r²SCAN run on Zr₃Pd₂PtIn₃ (P-62m), on the lattice of Ti3Pd2PtIn3 finished: average nearest-neighbor distance = 2.759 angstrom, mean bond length between the Zr site and its 13 nearest neighbours = 2.983 angstrom